Calculated properties

## clean Ru(0001), band of the skeletal bend at C bonded to O, two Ru and W (mixed with the skeletal bend at C bonded to O and W; skeletal bend at W bonded to five C and four Ru; the highest in wavenumber of 3 such; one mode per cell) at the reacting site before the step W(CO)5* → W(CO)4* + CO* (earlier: W(CO)6 dissociates at its bond to CO), supercell cross-section 1.0 nm²
GGA-PBEsol results
remark: such values missed their lab check in r2SCAN+rVV10
harmonic wavenumber: 517 cm-1

## ordered Hf0.5Zr0.5O2 (space group Pc), cobalt incorporated on the hafnium sublattice, polar orthorhombic phase, Hf and Zr in alternate (001) planes, charge -2, spin 3/2, about C1 symmetry, nucleus: O with 1 Hf at 2.09 Å, 2 Zr at 2.11 to 2.19 Å and 1 Co at 2.26 Å, 2.26 Å from the atom with the most spin
r²SCAN on HSE06 geometries results
remark: the sign means little, as η is near 1
quadrupole coupling eQVzz/h of ¹⁷O: 0.82 MHz

## amorphous Ga-Zn oxide (Ga:Zn = 2:1), O atom (bonded to 1 Ga and 2 Zn; 2.76 Å from the defect) at an O vacancy holding two H (charge +2; as one H on metal and a hydroxyl; the missing O was bonded to 2 Ga and 2 Zn; nearest metals Ga at 1.7 Å, Ga at 2.3 Å, Zn at 2.4 Å, Zn at 2.5 Å and Ga at 3.5 Å)
r²SCAN results
remark: not checked against measurements; a learned potential made the glass; without the cell's charged background, about 0.2 eV higher per unit of positive charge; with the core hole its sign may differ
initial-state O 1s binding-energy shift (relative to its element's mean in the defect-free film): -0.28 eV
initial-state O 1s binding-energy shift (relative to the same atom without the defect): 0.03 eV

## the reaction SiCl3* → SiCl2* + Cl* on Ni-terminated δ-Ni2Si(100) (axes b < a < c) precovered with 5.7 SiCl per nm², 1.05 nm² cell
r²SCAN+rVV10//rev-vdW-DF2 results
remark: not checked against measurements; the layer rearranges into a higher form than its reference, and a lower one may exist
reaction energy (each species adsorbed separately): -0.29 eV

## ring opening of adsorbed cyclo[C(O)CHCHCHCHCH] to CHCHCHCHCHCO* on Rh(100)
r²SCAN+rVV10//rev-vdW-DF2 results
remark: not checked against measurements
reaction energy (each species adsorbed separately): 0.18 eV

## clean W(110), reaction Me* → CH2* + H* (ligand's decomposition on a metal; following CH4 → Me* + H), periodic surface cell, 1.13 nm²
transition-state theory on rev-vdW-DF2//r²SCAN+rVV10 results
log10 of the rate constant of crossing the barrier in s⁻¹ (100 °C): 7.1
log10 of the rate constant of crossing the barrier in s⁻¹ (200 °C): 8.5
log10 of the rate constant of crossing the barrier in s⁻¹ (300 °C): 9.3
log10 of the rate constant of crossing the barrier in s⁻¹ (400 °C): 9.9

## niobium nitride (NbN) (space group P-6m2), one O atom captured by the Nb monovacancy, oxygen with 2 Nb and 4 N in its coordination shell
r²SCAN+rVV10 on rescaled r²SCAN geometries results
remark: not checked against measurements
binding energy of interstitial O to the vacancy (positive if they attract, without zero-point energy): 0.87 eV
binding energy of interstitial O to the vacancy (positive if they attract, with zero-point energy from r2SCAN): 0.89 eV

## gas-phase ligand exchange via proton transfer MoI4 + HN(CH3)2 → Mo(N(CH3)2)I3 + HI
ωB97X-D3(BJ) results
reaction entropy at 298 K and 1 bar: 0.1 J/(mol K)
zero-point contribution to the reaction enthalpy: -15.1 kJ/mol

## polar orthorhombic (Pca21) HfO2 with Y on 6.25% of the cation sites and H on 3.12% of the anion sites, stress-free, one quasi-random Hf30Y2O62H2 cell, uniform polarization reversal through the tetragonal structure
r²SCAN+rVV10 results
volume per cation site (at the transition state): 33.37 Å³
calculated band gap (at the transition state): 5.01 eV

## WNi4 (space group I4/m)
r²SCAN + spin-orbit coupling results
remark: not checked against measurements
ballistic conductance per area (across the (001) plane): 0.743 ×10¹⁵ S/m²
ballistic conductance per area (across the (100) plane): 0.514 ×10¹⁵ S/m²
ballistic conductance per area (across the (110) plane): 0.514 ×10¹⁵ S/m²
ballistic conductance per area (across the (101) plane): 0.686 ×10¹⁵ S/m²
ballistic conductance per area (across the (111) plane): 0.660 ×10¹⁵ S/m²
ballistic conductance per area (mean over all planes): 0.597 ×10¹⁵ S/m²

## the reactant complex of the gas-phase ligand exchange TiHF3 + AlH3 → TiH2F2 + AlH2F, singlet
r²SCAN-D4//ωB97X-D3(BJ) results
remark: not checked against measurements
enthalpy at 298 K relative to the separated reactants: -109.7 kJ/mol

## zinc-blende GaAs (space group F-43m), N on As's site next to O on As's site, charge 0, spin 1/2, about Cs symmetry, nucleus: Ga with 1 N at 2.07 Å and 2 As at 2.55 Å, with the most spin
r²SCAN on HSE06 geometries results
remark: this charge is never the stable one; the isotropic part lacks core polarization; in a test radical the isotropic part was over 25% off the all-electron value
isotropic ⁶⁹Ga hyperfine coupling a: 2258 MHz
axial ⁶⁹Ga hyperfine coupling b (A∥ = a + 2b): 71.1 MHz

## InGaZnO4 (amorphous, 6.9 surface OH per nm²), C atom (bonded to N and 3 C; C-N 1.47 Å, C-C 1.53 Å) of intact adsorbed SiH2(NHtBu)2, surface coverage 0.43 nm⁻²
PBEsol ΔSCF on r²SCAN+rVV10 geometries results
remark: its lab check passed, but had no case like this; one small patch, and a learned potential made the glass; the surface is metastable, as it has a lower form; a bond of the surface opens
core-level C 1s binding energy (from the vacuum level of the adsorbate-free surface, calibrated to one measured line): 290.64 eV

## alpha-alumina, pair made of lanthanum incorporated on the aluminum sublattice and carbon incorporated on the oxygen sublattice, charge -1, spin 1/2, about C1 symmetry, nucleus: O with 3 Al at 1.80 to 1.93 Å and 1 La at 2.19 Å, 4.26 Å from the atom with the most spin
r²SCAN on HSE06 geometries results
remark: in a test radical the isotropic part was over 25% off the all-electron value
isotropic ¹⁷O hyperfine coupling a: -8.76 MHz
axial ¹⁷O hyperfine coupling b (A∥ = a + 2b): -2.71 MHz

## a-InGaO (In:Ga = 1:1), O atom (neighbours Ga at 1.85 Å (which has 4 O), In at 2.15 Å (5 O), In at 2.22 Å (6 O), In at 2.23 Å (5 O); 1.47 Å from the defect) at an O vacancy (charge +2; the missing O was bonded to 3 In and 1 Ga; nearest metals In at 2.0 Å, In at 2.1 Å, Ga at 2.3 Å, In at 2.5 Å and Ga at 3.3 Å)
HSE06 ΔSCF on r²SCAN geometries results
remark: not checked against measurements; a learned potential made the glass; without the cell's charged background, about 0.2 eV higher per unit of positive charge
core-level O 1s binding-energy shift (relative to its element's mean in the defect-free film): 0.57 eV

## a-InZnO (In:Zn = 1:3), Zn atom (bonded to 4 O; 3.53 Å from the defect) at an O vacancy (charge 0; the missing O was bonded to 1 In and 3 Zn; nearest metals Zn at 1.8 Å, Zn at 1.9 Å, In at 2.2 Å, Zn at 2.8 Å and Zn at 3.4 Å)
LAK on r²SCAN geometries results
remark: such values missed their lab check; a learned potential made the glass
quadrupole coupling C_Q of ⁶⁷Zn: 16.8 MHz

## ordered Ga0.25Al0.75P (space group P-43m), zinc incorporated on the gallium sublattice, chemically ordered alloy, elemental reservoirs (Δμi = 0 for all species)
r²SCAN with HSE06 band edges results
remark: not checked against measurements
formation energy with Fermi level in mid gap: 0.65 eV
most stable charge with Fermi level in mid gap: -1 e

## H-terminated diamond(100)-(2×1) with one H per dimer atom, etch step (*C)2(*CH)CH + F2(g) → (*C)(*CH)CHF + *CF (F2 breaking the C-C back bond), 1.01 nm^2 surface supercell
rev-vdW-DF2//r²SCAN+rVV10 results
remark: not checked against measurements; other bonds change too
reaction energy (from the separated reactants to the product): 0.69 eV

## nitrided SiO2/4H-SiC (polar faces), Si atom (bonded to 3 O at 1.65 to 1.69 Å and 1 Si at 2.56 Å; 1.4 Å from the defect's centre; 5.6 Å into the amorphous SiO2 from the interface at the Si face (0001) of 4H-SiC) at an O vacancy (charge 0; 5.4 Å into the amorphous SiO2 from the interface at the C face (000-1) of 4H-SiC) in a stack
HSE06 ΔSCF results
remark: atoms' shifts narrowly missed their lab check; one small model of the interface; the frozen core made Si's shifts 12% too large in test molecules
core-level Si 2p binding-energy shift (relative to the same atom without the defect): -0.49 eV

## the product complex of the gas-phase ligand exchange InF3 + BCl3 → InClF2 + BCl2F, singlet
ωB97X-D3(BJ) results
B-F distance (bond that the reaction forms): 1.50 Å
B-F Mayer bond order (bond that the reaction forms): 0.77

## bixbyite yttrium oxide, pair made of an oxygen interstitial and aluminum incorporated on the yttrium sublattice, charge +1, spin 1/2, on the Y site with 6 O at a mean 2.28 Å, about C1 symmetry, nucleus: Al with 5 O at 1.82 to 2.09 Å, part of the defect, 3.03 Å from the atom with the most spin
HSE results
remark: this charge is never the stable one; the isotropic part lacks core polarization
isotropic ²⁷Al hyperfine coupling a: -4.91 MHz
axial ²⁷Al hyperfine coupling b (A∥ = a + 2b): 0.44 MHz

## polar orthorhombic (Pca21) ZrO2 with La on 6.25% of the cation sites, Sc on 6.25% of the cation sites and compensating vacancies on 3.12% of the O sites, stress-free, one quasi-random Zr28La2Sc2O62 cell, uniform polarization reversal with the polar and spacer layers swapping roles
GGA-PBEsol results
remark: the same calculation in r2SCAN+rVV10 missed its lab check; a more distorted form of the stress-free polar phase is lower; includes an atom's hop to another site; real films switch at far lower fields
intrinsic coercive field from the path's steepest slope (forward): 7.0 MV/cm
intrinsic coercive field from the path's steepest slope (backward): 5.1 MV/cm

## an extra O atom in amorphous Ru50Zr50, mean over cells, without zero-point energy
r²SCAN results
remark: not checked against measurements; a most stable site has a host atom moved to another place, and a lower one may have been missed; a learned potential made the glass
solution energy at the most stable site (per atom, from triplet O2 gas): -5.04 eV

## cubic cadmium telluride, germanium incorporated on the cadmium sublattice, total magnetization (μB): 1 for q = +1, 0 for q = 0
DD-r²SCAN results
transition level above valence band (+1/0): 0.85 eV
transition level below conduction band (+1/0): 0.95 eV
experimental value: CdTe (F-43m): defect level below the conduction band 0.95 eV (for Ge, deep donor, Cd site)